DFT results

[DFT-HSE06] ScGaAl2N4 [No. 65], -1.5% uniaxial strain along [100]: min. optical phonon freq. at Γ (imag. as negative) = 197.7 cm^-1